Computed values

Compound & Space group & System & Method & Remark & Result & experimental value \\
\hline
2H-SiC & P63mc & P on Si's site & HSE06 & further charges may be stable & transition level ε(+/0) measured from the VBM 3.11 eV; transition level ε(+/0) measured down from the CBM 0.05 eV & SiC (6H, P63mc): defect level below the conduction band = 110 meV (for P, donor, cubic sites, electrical measurements); SiC (phase not stated): defect level below the conduction band = 60 meV (for P, donor, hexagonal site) \\
Tc3Se4I & P2_1/c & I vacancy & r2SCAN+rVV10 with HSE06 band edges & - & transition level ε(+/0) measured from the VBM 0.70 eV; transition level ε(+/0) measured down from the CBM 0.75 eV; transition level ε(0/-) measured from the VBM 1.08 eV; transition level ε(0/-) measured down from the CBM 0.36 eV & - \\
Ba2Mg(BO3)2 & R-3m & N substituting for O & r2SCAN with HSE06 band edges & - & transition level ε(+/0) measured from the VBM 0.82 eV; transition level ε(+/0) measured down from the CBM 5.79 eV; transition level ε(0/-) measured from the VBM 2.77 eV; transition level ε(0/-) measured down from the CBM 3.84 eV & - \\
MoSeS & P-3m1 & Tm on Mo's site & r2SCAN+rVV10 with HSE06 band edges & further charges may be stable; 4f levels left out & transition level ε(0/-) measured from the VBM 0.27 eV; transition level ε(0/-) measured down from the CBM 1.02 eV & - \\
La2W2O9 & P-1 & La interstitial & DD-RSH-CAM & - & transition level ε(3+/2+) measured from the VBM 3.92 eV; transition level ε(3+/2+) measured down from the CBM 1.68 eV & - \\
Ca2Ge3O8 & C2/m & Ge antisite on the Ca site & HSE06 & further charges may be stable & transition level ε(2+/+) measured from the VBM 2.43 eV; transition level ε(2+/+) measured down from the CBM 2.63 eV; transition level ε(+/0) measured from the VBM 2.45 eV; transition level ε(+/0) measured down from the CBM 2.61 eV & - \\
spinel ZnGa2O4 & - & F substituting for O & r2SCAN with HSE06 band edges & - & transition level ε(+/0) measured from the VBM 4.37 eV; transition level ε(+/0) measured down from the CBM 0.03 eV & - \\
CdZn3Se4 & P-4m2 & Li on Cd's site & r2SCAN+rVV10 with HSE06 band edges & - & transition level ε(0/-) measured from the VBM 0.10 eV; transition level ε(0/-) measured down from the CBM 2.01 eV & - \\